Simulation summary

Task: estimate the GGA-PBEsol result for TaTiSi₄ (C2/m) (+1% equibiaxial strain in (001), other strain components zero).
Answer: average nearest-neighbor distance ⟨dNN⟩ 2.504 angstrom, minimum first-shell distance around Ti 2.586 angstrom and maximum first-shell bond length around titanium 2.863 angstrom

Task: estimate the r²SCAN result for ordered Hf₀.₇₅Zr₀.₂₅O₂ (P1) (under +1.5% shear between [010] and [001]).
Answer: average nearest-neighbor distance ⟨dNN⟩ 2.070 angstrom, minimum first-shell distance around O 2.030 angstrom and maximum first-shell bond length around oxygen 2.276 angstrom

Task: estimate the GGA-PBEsol result for ordered Ba₀.₅Ca₀.₅HfO₃ (P4/mmm) (lattice parameters set to SrCaHf₂O₆ values).
Answer: average nearest-neighbor distance ⟨dNN⟩ 2.206 angstrom and mean distance between the barium site and the 12 closest atoms 2.903 angstrom

Task: estimate the GGA-PBEsol result for Y₂Ba₃S₆ (I4/mmm) (under +2.25% shear between [100] and [001]).
Answer: average nearest-neighbor distance ⟨dNN⟩ 2.708 angstrom, minimum first-shell distance around S 2.508 angstrom and maximum first-shell bond length around sulfur 2.617 angstrom

Task: estimate the GGA-PBEsol result for Mn2Co2N (Cmmm) (+3% shear strain between [010] and [100]).
Answer: average nearest-neighbor distance ⟨dNN⟩ 1.879 angstrom, minimum first-shell distance around N 1.856 angstrom and maximum first-shell bond length around nitrogen 1.915 angstrom

Task: estimate the GGA-PBEsol result for ZrHf₂SiO₈ (Amm2) (lattice parameters set to Hf₂ZrTiO₈ values).
Answer: average nearest-neighbor distance ⟨dNN⟩ 1.947 angstrom and mean distance between the silicon site and the 4 closest atoms 1.859 angstrom

Q: What does GGA-PBE give for HfO2 (P42/nmc) (remark: doubtful)?
A: The average nearest-neighbor distance ⟨dNN⟩ is 2.064 angstrom.

Q: What does PBE+D3(BJ) give for ordered Hf₀.₇₅Ti₀.₂₅Te₂ (P2/m) (+1.5% equibiaxial strain in (001), other strain components zero)?
A: The average nearest-neighbor distance ⟨dNN⟩ is 2.840 angstrom, the minimum first-shell distance around Ti is 2.795 angstrom and the maximum first-shell bond length around titanium is 2.801 angstrom.

Task: estimate the GGA-PBEsol result for a 2D sheet of HfSe₂ (both in-plane lattice constants changed by -0.5%).
Answer: average nearest-neighbor distance ⟨dNN⟩ 2.671 angstrom, distance between the outermost atomic planes 3.357 angstrom, minimum first-shell distance around Se 2.671 angstrom and maximum first-shell bond length around selenium 2.671 angstrom

Task: estimate the GGA-PBE result for PbSi₂Ge₃ (P3m1) (lattice parameters set to SnSi₂Ge₃ values).
Answer: average nearest-neighbor distance ⟨dNN⟩ 2.442 angstrom and mean distance between the lead site and the 4 closest atoms 2.653 angstrom

Q: What does GGA-PBE give for ordered Na₀.₅Li₀.₅TaO₃ (R3) (ε = -4.5% along [11-20], all other strain components zero)?
A: The average nearest-neighbor distance ⟨dNN⟩ is 1.967 angstrom, the minimum first-shell distance around O is 1.906 angstrom and the maximum first-shell bond length around oxygen is 2.274 angstrom.

Task: estimate the GGA-PBEsol result for LaSb₂ (Cmcm) (+1% equibiaxial strain in (001), other strain components zero).
Answer: average nearest-neighbor distance ⟨dNN⟩ 3.174 angstrom, minimum first-shell distance around La 3.243 angstrom and maximum first-shell bond length around lanthanum 3.694 angstrom

Q: What does GGA-PBEsol give for Nb₃Zr (Cmmm) (+2.4% equibiaxial strain in (001), other strain components zero)?
A: The average nearest-neighbor distance ⟨dNN⟩ is 2.815 angstrom, the minimum first-shell distance around Zr is 2.973 angstrom and the maximum first-shell bond length around zirconium is 3.499 angstrom.

Q: What does GGA-PBEsol give for ordered SnS₀.₂₅Se₀.₇₅ (Imma) (lattice parameters set to Pb₄SSe₃ values)?
A: The average nearest-neighbor distance ⟨dNN⟩ is 2.980 angstrom and the mean distance between the tin site and the 6 closest atoms is 3.017 angstrom.

Task: estimate the GGA-PBEsol result for TiNF (F-43m) (lattice parameters set to HfNF values).
Answer: average nearest-neighbor distance ⟨dNN⟩ 2.217 angstrom and mean distance between the titanium site and the 8 closest atoms 2.217 angstrom

Task: estimate the GGA-PBEsol result for Zr3CoNi4Si4 (Pm) (on the lattice of Ti3CoNi4Si4).
Answer: average nearest-neighbor distance ⟨dNN⟩ 2.310 angstrom and first-shell ⟨d⟩ at the Zr site 2.809 angstrom